Calculated properties

| Formula | System | Theory | Remark | Thermochemical threshold at 0 K [eV] |
|---|---|---|---|---|
| the gas-phase ion-pair formation e⁻ + SiH3(NiPr2) → SiH2(NiPr2)⁺ + H⁻ + e⁻ | - | PBE0-D3(BJ)//ωB97X-D3(BJ) | not checked against measurements | 9.05 |
| gas-phase dissociative electron attachment e⁻ + SeMe(NCO) → Se(NCO)⁻ + CH3 | - | ωB97M-V//ωB97X-D3(BJ) | not checked against measurements | 0.03 |
| gas-phase dissociative ionization e⁻ + InCl2(NHtBu) → InCl(NHtBu)⁺ + Cl + 2 e⁻ | - | ωB97M-V//ωB97X-D3(BJ) | not checked against measurements | 10.83 |
| electron-attachment-induced cleavage of vapor-phase WSF3 into neutral WSF2 and the atomic fluorine anion | - | CCSD(T)//ωB97X-D3(BJ) | not checked against measurements; some of this molecule's thresholds have a large triples correction | 1.42 |
| electron-induced cleavage of a free Ni(CO)2(NH3) molecule into neutral Ni(CO)2, the NH3⁺ fragment ion and 2 outgoing electrons | - | B2GP-PLYP-D3(BJ)//ωB97X-D3(BJ) | not checked against measurements | 11.27 |
| gas-phase ion-pair formation e⁻ + IrMe → Ir⁻ + CH3⁺ + e⁻ | - | PBE0-D3(BJ)//ωB97X-D3(BJ) | not checked against measurements | 11.35 |
| the gas-phase ion-pair formation e⁻ + HfBr → Hf⁺ + Br⁻ + e⁻ | - | B2GP-PLYP-D3(BJ)//ωB97X-D3(BJ) | not checked against measurements; includes a large, rough spin-orbit shift; spin-contaminated; an atom's spin-orbit lowering may be too small | 7.66 |
| F⁺ fragment ion production via e⁻ + GaF3(CO) → GaF2(CO) + F⁺ + 2e⁻ in the gas phase | - | ωB97M-V//ωB97X-D3(BJ) | not checked against measurements | 22.79 |
| F⁺ fragment ion production via e⁻ + SiF3O → SiOF2 + F⁺ + 2e⁻ in the gas phase | - | PBE0-D3(BJ)//ωB97X-D3(BJ) | not checked against measurements | 21.63 |
| gas-phase dissociative ionization e⁻ + Ge(OMe)3 → Ge(OMe)2⁺ (rearranged) + OCH3 + 2 e⁻ | - | PBE0-D3(BJ)//ωB97X-D3(BJ) | not checked against measurements | 10.23 |
| the gas-phase dissociative electron attachment e⁻ + TaF5(thf) → TaF5⁻ + THF | thf: tetrahydrofuran | ωB97M-V//ωB97X-D3(BJ) | not checked against measurements | 0.14 |
| gas-phase dissociative electron attachment e⁻ + Mo(NtBu)2F2 → Mo(NtBu)F2 + NtBu⁻ | - | B2GP-PLYP-D3(BJ)//ωB97X-D3(BJ) | not checked against measurements; the double hybrid and the other functionals disagree | 4.94 |
| electron-attachment-induced cleavage of vapor-phase PtOBr into neutral PtO and the atomic bromine anion | - | r2SCAN-D4//ωB97X-D3(BJ) | not checked against measurements; a ground state's spin is unsure | -0.29 |
| gas-phase ion-pair formation e⁻ + As(OEt) → As⁻ + OEt⁺ (rearranged) + e⁻ | - | PBE0-D3(BJ)//ωB97X-D3(BJ) | not checked against measurements | 8.24 |
| the gas-phase dissociative electron attachment e⁻ + ZrOI2 → ZrOI⁻ + I | - | CCSD(T)//ωB97X-D3(BJ) | not checked against measurements; includes a large, rough spin-orbit shift | 1.87 |
| O⁻ + SiCl(OH)⁺ ion-pair channel of gas-phase SiOCl(OH) under electron impact | - | PBE0-D3(BJ)//ωB97X-D3(BJ) | not checked against measurements | 13.31 |
| the gas-phase dissociative electron attachment e⁻ + ZrCl3(NHMe) → ZrCl2(NHMe)⁻ + Cl | - | PBE0-D3(BJ)//ωB97X-D3(BJ) | not checked against measurements | 4.24 |
| gas-phase dissociative electron attachment e⁻ + AlMe(Me-amd) → Al(Me-amd)⁻ + CH3 | Me-amd: N,N'-dimethylacetamidinato | r2SCAN-D4//ωB97X-D3(BJ) | not checked against measurements | 2.23 |
| the gas-phase dissociative ionization e⁻ + Mo(SiMe3)F5 → MoF5 + SiMe3⁺ + 2 e⁻ | - | B2GP-PLYP-D3(BJ)//ωB97X-D3(BJ) | not checked against measurements; the neutral has a lower form | 7.71 |
| gas-phase dissociative ionization e⁻ + ZnMe(dmp) → Zn(dmp)⁺ + CH3 + 2 e⁻ | dmp: 3-dimethylaminopropyl | PBE0-D3(BJ)//ωB97X-D3(BJ) | not checked against measurements | 8.73 |
| gas-phase dissociative ionization e⁻ + GeF4(OMe2) → GeF3(OMe2)⁺ + F + 2 e⁻ | - | PBE0-D3(BJ)//ωB97X-D3(BJ) | not checked against measurements | 12.10 |
| the gas-phase dissociative ionization e⁻ + RuCl2(CO) → RuCl(CO) + Cl⁺ + 2 e⁻ | - | r2SCAN-D4//ωB97X-D3(BJ) | not checked against measurements; a ground state's spin is unsure | 16.68 |
| reaction Si(OSiH3)(g) + e⁻ → Si(g) + SiH3O⁺(g, rearranged) + 2e⁻ | - | CCSD(T)//ωB97X-D3(BJ) | not checked against measurements | 11.38 |
| SiCl⁻ formation through loss of neutral SiH3O in DEA to gaseous SiCl(OSiH3) | - | B2GP-PLYP-D3(BJ)//ωB97X-D3(BJ) | not checked against measurements | 4.36 |